{"formula": "CH2CHCH2* + O* -> CH2CHCH* + OH* on Ru (0001)", "xc": "harmonic transition-state theory on rev-vdW-DF2", "remark": "this method missed its lab check on barriers", "log10 of the forward rate constant in s⁻¹ (200 °C, per site at unit coverages)": -1.2, "log10 of the forward rate constant in s⁻¹ (300 °C, per site at unit coverages)": 1.3, "log10 of the forward rate constant in s⁻¹ (400 °C, per site at unit coverages)": 3.1, "log10 of the backward rate constant in s⁻¹ (300 °C, per site at unit coverages)": 4.6}